Within r2SCAN meta-GGA, Ti3Mo2Pt (P4/mmm) is found to have a density of states N(E) averaged over approximately E_F ± 0.4 eV of 0.946 states/eV per atom.
Within DFT (PBEsol), a neutral scandium antisite on the tin site (Sc_Sn) in SnScY (P4/nmm, tetragonal) (24-atom supercell) is found to have a density of states N(E) averaged over approximately E_F ± 0.4 eV of 1.125 states/eV per atom.
Within DFT (PBEsol), Rh substituting for Nb in Nb3Se4 (P63/m) (1 in 12) is found to have a density of states N(E) averaged over approximately E_F ± 0.4 eV of 0.437 states/eV per atom.
A neutral Ag-on-Al antisite in ScAgCuAl (F-43m) (32-atom cell) was studied in LAK, where its density of states N(E) averaged over approximately E_F ± 0.4 eV equals 0.398 states/eV per atom.
The neutral tellurium vacancy (V_Te) (site 1 of 2) in La₄AsTe₃ (R3̄m, rhombohedral) (32-atom supercell) was studied in r2SCAN meta-GGA, where its density of states N(E) averaged over approximately E_F ± 0.4 eV equals 0.603 states/eV per atom.
Within HSE06 hybrid DFT, Pb₃Ca₅ (P6₃/mcm, hexagonal) is found to have a density of states N(E) averaged over approximately E_F ± 0.4 eV of 0.512 states/eV per atom.
Within SG4, palladium replacing ruthenium (Pd_Ru) in AlRu₄TaTi₂ (P4/mmm, tetragonal) (sublattice concentration 1/16) is found to have a density of states N(E) averaged over approximately E_F ± 0.4 eV of 0.339 states/eV per atom.
O substituting for C in Sn2Si7C (R3m) (1 in 4) was studied in N12, where its density of states N(E) averaged over approximately E_F ± 0.4 eV equals 0.111 states/eV per atom.
Al₃Pu (R3̄m, rhombohedral) was studied in DFT (PBEsol) (remark: not the ground state), where its density of states N(E) averaged over approximately E_F ± 0.4 eV equals 1.671 states/eV per atom, its spin polarization near the Fermi level equals 72.41 % and its maximum atom-resolved spin moment equals 4.802 μ_B.
Within r2SCAN+rVV10, the neutral nitrogen vacancy (V_N) in Y₄CNS₂ (P3̄m1, trigonal) (32-atom supercell) is found to have a density of states N(E) averaged over approximately E_F ± 0.4 eV of 0.287 states/eV per atom.
Within r2SCAN+SOC, scandium replacing hafnium (Sc_Hf) in GaMn₃Hf₂ (R3̄m, rhombohedral) (sublattice concentration 1/8) is found to have a density of states N(E) averaged over approximately E_F ± 0.4 eV of 0.880 states/eV per atom.
Within r2SCAN meta-GGA, cadmium replacing copper (Cd_Cu) (site 2 of 2) in Cu₂Ag₅Co₇ (P3m1, trigonal) (with 16.7% cadmium) is found to have a density of states N(E) averaged over approximately E_F ± 0.4 eV of 0.603 states/eV per atom, a spin polarization near the Fermi level of -55.44 %, a total spin magnetic moment of the cell of 39.53 μ_B and a maximum atom-resolved spin moment of 2.043 μ_B.
Ni₁₃Ti₃ (P6̄m2, hexagonal) was studied in r2SCAN meta-GGA, where its density of states N(E) averaged over approximately E_F ± 0.4 eV equals 0.785 states/eV per atom, its spin polarization near the Fermi level equals -51.46 % and its maximum atom-resolved spin moment equals 0.943 μ_B.
Within DFT (PBEsol), a neutral aluminum antisite on the silicon site (Al_Si) in AlNaSi (P4/nmm, tetragonal) (24-atom supercell) (remark: doubtful) is found to have a density of states N(E) averaged over approximately E_F ± 0.4 eV of 0.185 states/eV per atom.
Within HSE06 hybrid DFT, a neutral Sn-on-Au antisite (10-fold site) in Au2Cu2Sn (I4mm) (25-atom cell) is found to have a density of states N(E) averaged over approximately E_F ± 0.4 eV of 0.236 states/eV per atom.
Within optB88-vdW, Rh substituting for Ru in RuO2 (Pa-3) (1 in 8) is found to have a density of states N(E) averaged over approximately E_F ± 0.4 eV of 0.514 states/eV per atom.